First-principles data

Within DD-PBE0 on HSE06 geometries, Ag at an interstitial site (Ag<sub>i</sub>) in 4H-silicon carbide (4H polytype, charge 0, spin 1/2, about Cs symmetry, nucleus: Si with 3 C at 1.79 to 1.96 Å, 1 Ag at 2.15 Å and 3 Si at 2.44 to 2.55 Å, with the most spin) (remark: this charge is never the stable one; the isotropic part lacks core polarization) is found to have an isotropic part of the ²⁹Si hyperfine tensor of -380 MHz and an axial component b of the ²⁹Si hyperfine tensor (A∥ = a + 2b) of -43.3 MHz. Within PBEsol on HSE06 geometries, the Bi–vacancy pair (BiSi–VSi) in diamond cubic silicon [Fd-3m, no. 227] (charge +1, spin 1, about Cs symmetry, nucleus: Si with 3 Si at 2.34 to 2.36 Å and 1 Bi at 2.74 Å, 4.5 Å from the atom with the most spin, mean of 2 alike) (remark: the ground state is unsure; not a gapped ground state in this method; the isotropic part lacks core polarization) is found to have an isotropic part of the ²⁹Si hyperfine tensor of -19.4 MHz and an axial component b of the ²⁹Si hyperfine tensor (A∥ = a + 2b) of -5.23 MHz.